## columbite-type tin dioxide
DFT (r2SCAN) results
remark: without LO-TO splitting
highest zone-center phonon frequency: 743 cm⁻¹
measured: SnO2 (rutile, P42/mnm): highest zone-centre phonon = 777 cm⁻¹ (single crystal, B2g mode)

## NiMg$_{14}$CaO$_{16}$ in Pmmm
r2SCAN+U results
highest phonon frequency: 727 cm-1
highest longitudinal phonon frequency at gamma: 719 cm-1
mean phonon frequency: 383 cm-1
Debye temperature of the mean phonon frequency: 734 K
widest phonon gap: 10 cm-1
zero point energy: 71.2 meV/atom